Within TASK on r²SCAN geometries, AlSb (F-43m) at a substitutional O doping level of 5.4×10²⁰ cm⁻³ (Sb-site dopant fraction x = 3.12%) (q = 0 dopants in a periodic supercell, undoped-host r2SCAN+rVV10 lattice parameters, 3m site symmetry, scalar-relativistic) (remark: not checked against measurements) is found to have a mag. moment/dopant of 1 μ_B, an atom-resolved magnetic moment M(O) of 0.03 μ_B and a magnetic moment on the neighbours of O of 0.21 μ_B.

β-Ga2O3 (C2/m) with Te on 4.17% of the Ga sites (1.6×10²¹ cm⁻³) (periodic array of neutral dopants, site beside 6 O, at the undoped r2SCAN lattice, site symmetry m, no spin-orbit coupling) was studied in DFT (r2SCAN) (remark: not checked against measurements; another form is close in energy, and other methods may prefer it), where its mag. moment/dopant equals 1 μ_B, its atom-resolved magnetic moment M(Te) equals 0.49 μ_B and its magnetic moment on the neighbours of Te equals 0.27 μ_B.

ZnO:V (P63mc, [V] = 2.6×10²¹ cm⁻³, 6.25% of Zn sites) (neutral dopants in a periodic supercell, undoped r2SCAN lattice parameters, without SOC) was studied in DFT (r2SCAN) (remark: not checked against measurements), where its mag. moment/dopant equals 2.04 μ_B, its atom-resolved magnetic moment M(V) equals 1.85 μ_B and its magnetic moment on the neighbours of V equals 0.01 μ_B.

InGaZnO$_4$ (R3m) containing 1.4×10²¹ cm⁻³ of Re_Zn defects (11.1% of Zn sites) (crystal with Ga and Zn in separate layers, periodic array of neutral dopants, at the undoped r2SCAN lattice, site symmetry 1) was studied in DFT (r2SCAN) (remark: not checked against measurements; another form is close in energy, and other methods may prefer it), where its mag. moment/dopant equals 3.96 μ_B, its average relative change in lattice parameter for an unconstrained cell equals 0.443 %, its stress-free strain along c equals 0.105 %, its stress-free strain perpendicular to c equals 0.612 %, its doping-induced linear strain coefficient β (ε = βN) equals 3.25 Å³ and its calculated strain-induced band-gap shift (dopant lattice strain only) equals -0.043 eV.

Within HSE06 on r²SCAN geometries, cubic BN (F-43m) with a 3.12% Mg fraction on the B sublattice (2.7×10²¹ cm⁻³) (neutral dopants in a periodic supercell, undoped r2SCAN lattice parameters, without SOC) (remark: not checked against measurements; unreliable, as the coarse k-mesh may polarize the carriers falsely; its carriers are neither clearly free nor bound) is found to have a mag. moment/dopant of 1 μ_B, an atom-resolved magnetic moment M(Mg) of 0.03 μ_B and a magnetic moment on the neighbours of Mg of 0.40 μ_B.

Within TASK on r²SCAN geometries, α-Ga$_2$O$_3$ (R-3c) with a 6.25% Ti fraction on the Ga sublattice (2.6×10²¹ cm⁻³) (q = 0 dopants in a periodic supercell, undoped-host r2SCAN lattice parameters, 1 site symmetry, scalar-relativistic) (remark: not checked against measurements; another form is close in energy, and other methods may prefer it) is found to have a mag. moment/dopant of 1 μ_B, an atom-resolved magnetic moment M(Ti) of 0.94 μ_B and a magnetic moment on the neighbours of Ti of -0.08 μ_B.

Within LAK on r²SCAN geometries, GaN:Pb (P63mc, [Pb] = 2.7×10²¹ cm⁻³, 6.25% of Ga sites) (neutral dopants in a periodic supercell, undoped r2SCAN lattice parameters, without SOC) (remark: not checked against measurements; its carriers are neither clearly free nor bound) is found to have a mag. moment/dopant of 0.89 μ_B, an atom-resolved magnetic moment M(Pb) of 0.21 μ_B and a magnetic moment on the neighbours of Pb of 0.57 μ_B.

β-Ga2O3 (C2/m) with V on 8.33% of the Ga sites (3.2×10²¹ cm⁻³) (periodic array of neutral dopants, site beside 6 O, at the undoped r2SCAN lattice, no spin-orbit coupling) was studied in DFT (r2SCAN) (remark: not checked against measurements), where its mag. moment/dopant equals 2 μ_B, its atom-resolved magnetic moment M(V) equals 1.85 μ_B and its magnetic moment on the neighbours of V equals -0.03 μ_B.

Within LAK on r²SCAN geometries, AlP (F-43m) with C on 3.12% of the Al sites (7.6×10²⁰ cm⁻³) (periodic array of neutral dopants, at the undoped r2SCAN lattice, no spin-orbit coupling) (remark: not checked against measurements) is found to have a mag. moment/dopant of 0.95 μ_B, an atom-resolved magnetic moment M(C) of 0.13 μ_B and a magnetic moment on the neighbours of C of 0.18 μ_B.

HfS$_2$:As (space group P-3m1) with As substituting 5.56% of S, [As_S] = 1.7×10²¹ cm⁻³ (layered bulk, neutral dopants in a periodic supercell, undoped r2SCAN+rVV10 lattice parameters, without SOC) was studied in LAK on r²SCAN+rVV10 geometries (remark: not checked against measurements; its carriers are neither clearly free nor bound), where its mag. moment/dopant equals 0.99 μ_B, its atom-resolved magnetic moment M(As) equals 0.29 μ_B and its magnetic moment on the neighbours of As equals 0.07 μ_B.

Within TASK on r²SCAN geometries, carbon-doped GaAlAs$_2$ (P-4m2) containing 3.4×10²⁰ cm⁻³ of substitutional C_Ga (3.12% of that sublattice) (ordered-alloy model without spin-orbit coupling, periodic arrangement of neutral dopant atoms, undoped bulk r2SCAN cell dimensions) (remark: not checked against measurements) is found to have a mag. moment/dopant of 0.47 μ_B, an atom-resolved magnetic moment M(C) of 0.08 μ_B and a magnetic moment on the neighbours of C of 0.09 μ_B.

2H-MoS$_2$ (space group P63/mmc) with Br replacing 1.56% of the S atoms (5.8×10²⁰ cm⁻³) (bulk layered, fixed cell of the undoped crystal (r2SCAN+rVV10), periodic neutral dopants, mirror-only m site, SOC excluded) was studied in LAK on r²SCAN+rVV10 geometries (remark: not checked against measurements; another form is close in energy, and other methods may prefer it), where its mag. moment/dopant equals 1 μ_B, its atom-resolved magnetic moment M(Br) equals 0.07 μ_B and its magnetic moment on the neighbours of Br equals 0.95 μ_B.

Within TASK on r²SCAN geometries, 4H-SiC:Mg (P63mc, [Mg] = 1.3×10²¹ cm⁻³, 2.78% of Si sites) (periodic supercell, dopant charge state q = 0, k site next to 4 C, undoped r2SCAN cell parameters, site point group 3m, SOC not included) (remark: not checked against measurements; another form is close in energy, and other methods may prefer it) is found to have a mag. moment/dopant of 2 μ_B, an atom-resolved magnetic moment M(Mg) of 0.05 μ_B and a magnetic moment on the neighbours of Mg of 0.76 μ_B.

Within DFT (r2SCAN), Be-doped 4H-SiC (P6₃mc, 1.56% of Si sites substituted, 7.6×10²⁰ cm⁻³) (dopants: neutral and periodic, site: hexagonal, neighbors: 4 C, lattice: undoped r2SCAN, site symmetry: 3m, SOC: off) (remark: not checked against measurements; another form is close in energy, and other methods may prefer it; its carriers are neither clearly free nor bound) is found to have a mag. moment/dopant of 1.09 μ_B, an atom-resolved magnetic moment M(Be) of 0.05 μ_B and a magnetic moment on the neighbours of Be of 0.37 μ_B.

2H-WS2 (P63/mmc) with Sb on 6.25% of the S sites (2.3×10²¹ cm⁻³) (bulk layered crystal, periodic array of neutral dopants, at the undoped r2SCAN+rVV10 lattice, no spin-orbit coupling) was studied in HSE06 on r²SCAN+rVV10 geometries (remark: not checked against measurements; unreliable, as the coarse k-mesh may polarize the carriers falsely; its carriers are neither clearly free nor bound), where its mag. moment/dopant equals 0.35 μ_B, its atom-resolved magnetic moment M(Sb) equals 0.09 μ_B and its magnetic moment on the neighbours of Sb equals 0.09 μ_B.

Within DFT (r2SCAN), β-Ga$_2$O$_3$ (C2/m) with substitutional Pb_Ga at a concentration of 1.6×10²¹ cm⁻³ (4.17% of Ga sites) (periodically repeated neutral dopants, site with 6 O neighbors and point symmetry m, r2SCAN lattice constants of the pristine host, no SOC) (remark: not checked against measurements; another form is close in energy, and other methods may prefer it; its carriers are neither clearly free nor bound) is found to have a mag. moment/dopant of 0.96 μ_B, an atom-resolved magnetic moment M(Pb) of 0.32 μ_B and a magnetic moment on the neighbours of Pb of 0.56 μ_B.

Within LAK on r²SCAN geometries, Si (Fd-3m) with Cd on 1.56% of the Si sites (7.7×10²⁰ cm⁻³) (periodic array of neutral dopants, at the undoped r2SCAN lattice, no spin-orbit coupling) (remark: not checked against measurements; its carriers are neither clearly free nor bound) is found to have a mag. moment/dopant of 1.86 μ_B, an atom-resolved magnetic moment M(Cd) of 0.19 μ_B and a magnetic moment on the neighbours of Cd of 0.36 μ_B.

Within DFT (r2SCAN), Ge-doped AlSb (F-43m, 6.25% of Al sites substituted, 1.1×10²¹ cm⁻³) (ordered doping with neutral centers, lattice parameters constrained to undoped r2SCAN+rVV10 values, excluding spin-orbit coupling) (remark: not checked against measurements) is found to have a mag. moment/dopant of 0.49 μ_B, an atom-resolved magnetic moment M(Ge) of 0.06 μ_B and a magnetic moment on the neighbours of Ge of 0.18 μ_B.